{"compound": "PaZrPt4", "space_group": "I4mm", "method": "DFT-r2SCAN", "energy relative to competing phases [meV/atom]": 0, "DOS at the Fermi level [per eV per atom]": 0.32}
{"compound": "hexagonal potassium indium carbide (KIn2C4)", "space_group": "No. 191", "method": "r²SCAN+rVV10", "width of the hyperbolic energy window [eV]": 0.46, "C*ab": 11, "lightness L*": 73, "red–green coordinate a*": -1, "colour coordinate b*": -11, "smallest eigenvalue of the plasma frequency tensor [eV]": 0.26}
{"compound": "rhombohedral cesium thallium bismuth sulfide (CsTlBi2S4)", "space_group": "No. 166", "method": "r²SCAN, of the electrons alone, at long wavelengths", "birefringence magnitude": 0.559, "real part of the refractive index": 3.032}
{"compound": "tetragonal CaBeSiH", "space_group": "No. 129", "method": "DFT-r2SCAN", "total magnetic moment per atom [μB per atom]": 0.0}
{"compound": "I-phase copper(I) tetrathiomolybdate", "method": "r²SCAN+rVV10", "calculated density [g/cm^3]": 4.02, "energy relative to competing phases [meV/atom]": 64, "E_coh [eV per atom]": 4.32}
{"compound": "orthorhombic CsHfO(AsO4)", "space_group": "No. 33", "method": "r²SCAN, of the electrons alone, at long wavelengths", "real part of the refractive index": 1.766, "birefringence magnitude": 0.046}
{"compound": "orthorhombic copper silver sulfide (AgCuS)", "space_group": "No. 63", "method": "DFT-r2SCAN", "mh* along the heaviest direction [m0]": 2.465, "splitting between the top two valence bands at the VBM [eV]": 0.38, "larger of the average electron and hole effective masses [m0]": 0.67}
{"compound": "LuSi2", "space_group": "P6/mmm", "method": "DFT-r2SCAN", "calculated density [g/cm^3]": 7.14, "energy relative to competing phases [meV/atom]": 138, "E_coh [eV per atom]": 4.98, "DOS at the Fermi level [per eV per atom]": 0.59, "measured": "LuSi2 (phase not stated): density 7.81 g/cm³ (X-ray density)"}